| formula | symmetry | system | theory | result |
|---|---|---|---|---|
| Fe3Pd5 | Pm | - | DFT (PBEsol) | near-Fermi-level density of states (DOS, window half-width ≈ 0.2 eV) 0.831 states/eV per atom; spin polarisation near the Fermi level -52.97 %; max. atomic spin moment ms 2.982 μB |
| Ti2GaAl | Pmmm | - | DFT-LDA | near-Fermi-level density of states (DOS, window half-width ≈ 0.2 eV) 0.849 states/eV per atom |
| Cs3Rb | Fm-3m, no. 225 | (111)-plane biaxial strain: -1% | DFT (PBEsol) | near-Fermi-level density of states (DOS, window half-width ≈ 0.2 eV) 1.068 states/eV per atom; mean magnitude of the group velocity on the Fermi surface 4.445 10⁵ m/s; E_strained − E_unstrained 0.315 meV per atom; mean in-plane stress σ∥ (positive = tensile) -0.055 GPa |
| Fe2IrAl | P4/mmm, no. 123 | with the lattice vectors of Fe2CoAl | DFT (PBE) | near-Fermi-level density of states (DOS, window half-width ≈ 0.2 eV) 0.927 states/eV per atom; mean magnitude of the group velocity on the Fermi surface 2.719 10⁵ m/s |